- barium gallate [#40]: r²SCAN bulk modulus 83 GPa